gold aluminum sulfide AuAlS2 (space group R-3m)
functional: LDA
Debye temperature from elastic constants: 280.1 K

YTlSTe (space group R3m)
functional: PBEsol
Debye temperature from elastic constants: 179.5 K

MgLa2GeO6 (space group C2/m)
functional: PBEsol
Debye temperature from elastic constants: 490.3 K

LaNiZnGa (space group R3m)
functional: PBEsol
Debye temperature from elastic constants: 246.2 K

CuNiP (space group F-43m)
functional: SOGGA
Debye temperature from elastic constants: 439.2 K

VGeP (space group I4mm)
functional: N12
Debye temperature from elastic constants: 634.8 K

SrBaSeTe (space group R3m)
functional: PBEsol
Debye temperature from elastic constants: 210.6 K

Zr2Si3 (space group Fdd2)
functional: PBEsol
Debye temperature from elastic constants: 448.4 K